Computed values

Crystal & Space group & Method & Remark & Result \\
\hline
Cu-Ir compound CuIr$_3$ & Cmmm, #65 & HSEsol+SOC & - & calculated band gap 0.00 eV \\
ordered Cs$_{0.5}$K$_{1.5}$AgAs & Pm, #6 & DFT-HSE06 & doubtful & hole mass (harmonic mean over directions) 2.823 m_e \\